Cd<sub>4</sub>GeSiO<sub>8</sub> [P2/m] (+2.4% biaxial strain in the (010) plane) was studied in PET-MAD-S 1.6 (machine-learned potential), where its energy difference ΔE with respect to the unstrained lattice equals 14.48 meV atom⁻¹ and its average in-plane normal stress (+ tensile, − compressive) equals 8.368 GPa.

Within EAM (force field), Ta<sub>4</sub>Mo<sub>3</sub> [I4/mmm] is found to have a bulk modulus B<sub>0</sub> of 213 GPa.

C<sub>20</sub>H<sub>16</sub>Br<sub>2</sub> [P-1] was studied in HSE06+D3, where its computed E<sub>gap</sub> equals 4.18 eV.

Within HSEsol+SOC, C<sub>8</sub>H<sub>8</sub>I<sub>4</sub> [P2<sub>1</sub>/c] (on the lattice of C8H8Br4) is found to have a computed E<sub>gap</sub> of 3.33 eV.

Within r2SCAN+D3(BJ), bcc Ar [Im-3m] is found to have an average volume per atom of 38.1 Å³ per atom.

Within r2SCAN meta-GGA, CdCl<sub>3</sub> [C2] (remark: doubtful: it relaxed to a cell whose proportions differ from the given one's by over 8%) is found to have a conduction-band effective mass of 1.73 m_e.

Within MACE-MPA-0 (machine-learned potential), LuNiSi [I4<sub>1</sub>md] (remark: without LO-TO splitting) is found to have a highest phonon wavenumber at q = 0 (without LO–TO splitting) of 356 1/cm.

Within HSE06 hybrid DFT, SnPo [F-43m] (remark: without LO-TO splitting) is found to have a highest phonon wavenumber at q = 0 (without LO–TO splitting) of 99 1/cm.

Within DFT-LDA, C<sub>2</sub>H<sub>6</sub>Zn [P2<sub>1</sub>/c] (at 6 GPa) is found to have a harmonic mean of the directional hole effective masses of 1.442 m_e.

MgPt<sub>2</sub> [Fd-3m] was studied in MACE-MPA-0 (machine-learned potential) (remark: without LO-TO splitting), where its highest phonon wavenumber at q = 0 (without LO–TO splitting) equals 243 1/cm.

Within r2SCAN+D3(BJ), MgAs<sub>4</sub>S<sub>8</sub> [P-1] is found to have a DOS within ~0.4 eV of E<sub>F</sub> of 0.265 states/eV per atom.

Within PET-OMAD-S (machine-learned potential), MgCdPt3Si [R3m] is found to have a lowest optical phonon frequency at Γ (imaginary shown as negative) of -40.88 1/cm.